r²SCAN run on 4H-carborundum [P6₃mc, #186], vacancy–B defect pair (V_{Si}–B_{C}), 4H, q = -3, Si site (4 × C at 1.88–1.89 Å) + C site (4 × Si at 1.88–1.90 Å) (remark: such values missed their lab check; the frozen core may make Si's shifts 10 to 20% too large) finished: initial-state Si 2p BE shift vs. the perfect crystal (avg. of 3 atoms, 2.4 Å from defect center) = -1.59 eV, initial-state ΔEB(Si 2p) w.r.t. perfect crystal (avg. of 4 atoms at r = 3.2 Å from defect center, lower-valued of 2 site types at this r) = -1.52 eV, silicon 2p initial-state chemical shift in binding energy, referenced to the perfect lattice and averaged over the 2 atoms in the higher-valued of 2 distinct sets lying 3.2 Å from the centre of the defect = -1.45 eV, initial-state Si 2p BE shift vs. the perfect crystal (avg. of 3 atoms, 3.8 Å from defect center) = -1.37 eV
r²SCAN run on diamond cubic elemental silicon, Ge–Al defect pair (Ge_{Si}–Al_{Si}), net charge -1 e (remark: such values missed their lab check; one k-point can split like atoms by about 0.3 eV; the frozen core may make Si's shifts 10 to 20% too large) finished: initial-state ΔEB(Si 2p) w.r.t. perfect crystal (avg. of 3 atoms at r = 3.0 Å from defect center, lower-valued of 2 site types at this r) = -0.85 eV, silicon 2p initial-state chemical shift in binding energy, referenced to the perfect lattice and averaged over the 3 atoms in the higher-valued of 2 distinct sets lying 3.0 Å from the centre of the defect = -0.29 eV, initial-state ΔEB(Si 2p) w.r.t. perfect crystal (avg. of 2 atoms at r = 4.0 Å from defect center, lower-valued of 2 site types at this r) = -0.32 eV, silicon 2p initial-state chemical shift in binding energy, referenced to the perfect lattice and averaged over the 2 atoms in the higher-valued of 2 distinct sets lying 4.0 Å from the centre of the defect = -0.25 eV, initial-state ΔEB(Si 2p) w.r.t. perfect crystal (avg. of 3 atoms at r = 4.9 Å from defect center, lower-valued of 2 site types at this r) = -0.32 eV, silicon 2p initial-state chemical shift in binding energy, referenced to the perfect lattice and averaged over the 3 atoms in the higher-valued of 2 distinct sets lying 4.9 Å from the centre of the defect = -0.26 eV
r²SCAN run on low quartz (silicon dioxide), H–Ge defect pair (Hᵢ–Ge_{Si}), net charge +1 e (remark: such values missed their lab check; the frozen core may make Si's shifts 10 to 20% too large) finished: initial-state ΔBE(Si 2p) vs. defect-free crystal (single atom at r = 2.6 Å from defect center) = 1.63 eV, initial-state ΔBE(Si 2p) vs. defect-free crystal (single atom at r = 3.1 Å from defect center) = 0.83 eV, initial-state ΔBE(Si 2p) vs. defect-free crystal (single atom at r = 3.4 Å from defect center) = 0.84 eV, initial-state Si 2p BE shift vs. the perfect crystal (avg. of 2 atoms, 3.8 Å from defect center) = 0.92 eV, initial-state ΔBE(Si 2p) vs. defect-free crystal (single atom at r = 3.9 Å from defect center) = 0.83 eV